First-principles data

HSE06 hybrid DFT predicts that orthorhombic VWRhPt (Pmmm) has a softest optical mode frequency at q = 0 (negative if unstable) of 113.8 1/cm. PET-OMat-S (machine-learned potential) gives tetragonal Mg2AgInSe4 (I-42m) (+0.75% biaxial strain in the (100) plane) a softest optical mode frequency at q = 0 (negative if unstable) of 43.14 1/cm. DFT (PBEsol) predicts that tetragonal WPtHg (P4/nmm) (on the lattice of WPtAg) has a softest optical mode frequency at q = 0 (negative if unstable) of 26.46 1/cm. HSE06 hybrid DFT gives cubic HfCu3S4 (P-43m) (on the lattice of HfAg3S4) a softest optical mode frequency at q = 0 (negative if unstable) of -102.8 1/cm. r2SCAN meta-GGA predicts that Al2In2N2PAs (Pmm2) (-1% biaxial strain in the (100) plane) has a softest optical mode frequency at q = 0 (negative if unstable) of 88.59 1/cm. PET-MAD-S 1.6 (machine-learned potential) predicts that Sn5CdSe6 (C2/m) has a softest optical mode frequency at q = 0 (negative if unstable) of -42.98 1/cm. r2SCAN meta-GGA predicts that monoclinic Mn3HgTe4 (Pm) (remark: not the ground state) has a softest optical mode frequency at q = 0 (negative if unstable) of 23.17 1/cm. PET-OMAD-S (machine-learned potential) predicts that tetragonal Cu3Al3SiSe8 (P-4) has a softest optical mode frequency at q = 0 (negative if unstable) of 54.25 1/cm. DFT (PBEsol) predicts that trigonal PdNi2InSb (P3m1) (at 7.5 GPa) has a softest optical mode frequency at q = 0 (negative if unstable) of 95.53 1/cm. r2SCAN meta-GGA gives tetragonal V7Ir (I4/mmm) a softest optical mode frequency at q = 0 (negative if unstable) of 146.3 1/cm. PET-OMAD-S (machine-learned potential) gives In5Ga2N3As4 (R3m) a softest optical mode frequency at q = 0 (negative if unstable) of 23.42 1/cm. PET-OMAD-S (machine-learned potential) gives monoclinic TaNbAsP (Pc) a softest optical mode frequency at q = 0 (negative if unstable) of 103.9 1/cm.